DFT results

When CuAsSe<sub>4</sub> [I4<sub>1</sub>md, no. 109] is calculated with MS-B86bl (remark: doubtful: it includes the strain energy of another functional's geometry), the enthalpy of formation is 0.28 eV/atom.
We ran PET-OMat-S (machine-learned potential) on LaW2SiGeC [P4mm] and found that its enthalpy of formation is -0.35 eV/atom.
When CuNi<sub>4</sub>La<sub>2</sub>Si<sub>3</sub> [P-4m2, no. 115] is calculated with SevenNet-l3i5 (machine-learned potential), the enthalpy of formation is -0.67 eV/atom.
We ran r2SCAN on Ti<sub>2</sub>HfGeO<sub>8</sub> [Cmmm, no. 65] and found that its enthalpy of formation is -3.08 eV/atom.
When RuLaSi<sub>2</sub> [Cmcm, no. 63] is calculated with PET-OMat-S (machine-learned potential), the enthalpy of formation is -0.71 eV/atom.
When Zn<sub>2</sub>HgS<sub>2</sub>Se [P3m1, no. 156] is calculated with PBEsol, the enthalpy of formation is -0.53 eV/atom.
We ran BEEF-vdW on ZnHg<sub>4</sub>Se<sub>5</sub> [R-3m, no. 166] (remark: doubtful: it includes the strain energy of another functional's geometry) and found that its enthalpy of formation is -0.01 eV/atom.
We ran rVV10 on C<sub>16</sub>H<sub>4</sub>Cl<sub>4</sub>N<sub>4</sub> [P-1, no. 2] and found that its enthalpy of formation is 0.03 eV/atom.
We ran RPA@r2SCAN on SnCuSb [F-43m, no. 216] and found that its enthalpy of formation is 0.07 eV/atom.
When Ga<sub>2</sub>MnBa<sub>2</sub>O<sub>6</sub> [R-3m, no. 166] is calculated with OFR2 (remark: doubtful: it includes the strain energy of another functional's geometry), the enthalpy of formation is -2.13 eV/atom.
When K<sub>5</sub>CsSb<sub>2</sub> [P3m1, no. 156] is calculated with r2SCAN, the enthalpy of formation is -0.54 eV/atom.
We ran HSE06 on Mo<sub>15</sub>W [Pm-3m, no. 221] and found that its enthalpy of formation is 0.00 eV/atom.
When Al<sub>4</sub>Ga<sub>2</sub>CdLa [P4/mmm, no. 123] is calculated with HSE06 (remark: doubtful: it includes the strain energy of another functional's geometry), the enthalpy of formation is -0.23 eV/atom.
When Co<sub>9</sub>CrV<sub>2</sub> [P4/mmm, no. 123] is calculated with MACE-MPA-0 (machine-learned potential), the enthalpy of formation is -0.09 eV/atom.
When Zn10SeSTe8 [C222, orthorhombic] is calculated with PBEsol, the enthalpy of formation is -0.44 eV/atom.
When Sr2BO3Br [P321] is calculated with r2SCAN, the enthalpy of formation is -2.86 eV/atom.